Within r²SCAN, GeS2 in P21/c (on the lattice of SiS2) (remark: doubtful) is found to have a hole mass (harmonic mean over directions) of 1.336 m_e.